orthorhombic AuLu₃O₄ [No. 63] by r2SCAN => net magnetization 0.0 Bohr magnetons per atom
cubic Nb₄GaS₈ [No. 216] by PBE => net magnetization 0.0 Bohr magnetons per atom
monoclinic V₃Fe₉O₁₆ [No. 10] by r2SCAN+U => net magnetization 0.1 Bohr magnetons per atom
triclinic U₂LuO₆ [No. 2] by r2SCAN => net magnetization 0.3 Bohr magnetons per atom
trigonal Tl₃AgSe₂O₆ [No. 164] by r2SCAN+rVV10 => net magnetization 0.0 Bohr magnetons per atom
trigonal Rh₂CuLiTe₄ [No. 164] by r2SCAN => net magnetization 0.0 Bohr magnetons per atom
ThPa3Sb5 [P63/mcm] by r2SCAN+rVV10 => net magnetization 0.5 Bohr magnetons per atom
rhombohedral Be₁₅Rh₂Li₂ [No. 166] by PBE => net magnetization 0.0 Bohr magnetons per atom
hexagonal AgBa₂LiP₂ [No. 187] by HSE06 => net magnetization 0.0 Bohr magnetons per atom
monoclinic Be₂MgSe₃ [No. 9] by r2SCAN+rVV10 => net magnetization 0.0 Bohr magnetons per atom
rock-salt SrO [Fm-3m] by HSEsol => net magnetization 0.0 Bohr magnetons per atom
cubic Ni₃BaP₃ [No. 223] by r2SCAN => net magnetization 0.0 Bohr magnetons per atom